Simulation summary

formula; space group; system; functional; remark; result
β-silicon nitride; -; pair made of hafnium on the silicon site and magnesium on the silicon site (Hf_Si–Mg_Si), charge -1, spin 1/2, about Cs symmetry, nucleus: Si with 4 N at 1.69 to 1.72 Å, 1.69 Å from the atom with the most spin; PBEsol on HSE06 geometries; the isotropic part lacks core polarization; "isotropic ²⁹Si hyperfine parameter A_iso 20.1 MHz; b(²⁹Si) (A∥ = a + 2b) 0.59 MHz"
carbon; Fd-3m; substitutional silver dopant (Ag_C), charge -1, spin 1, about C3v symmetry, nucleus: C with 4 C at 1.54 to 1.56 Å, 2.97 Å from the atom with the most spin, mean of 3 alike; PBEsol on HSE06 geometries; -; "A_iso(¹³C) 3.90 MHz; axial component b of the carbon-13 hyperfine tensor (A∥ = a + 2b) -0.47 MHz; N↑ − N↓ in the atom's Voronoi cell 0.014 electrons"
CoAl; Pm-3m; antisite disorder, long-range order parameter 0.91, where 1 is ordered and 0 random, begun with parallel moments, atoms at rest, averaged over directions; PBEsol + Kubo-Greenwood; "not checked against measurements; from only two cells; a cell was relaxed with other moments than it ended with"; "spin-resolved residual resistivity for spin aligned with the starting magnetization 160 μΩ·cm; residual resistivity ρ_↓ of the spin channel antiparallel to the initial magnetic moments 410 μΩ·cm"
a-InGaZnO (In:Ga:Zn = 1:3:6); -; Zn atom (bonded to 4 O at 1.92 to 2.03 Å), defect-free, melt-quenched sample 8; LAK on r2SCAN geometries; "such values missed their lab check; a learned potential made the glass"; ⁶⁷Zn C_Q 16.4 MHz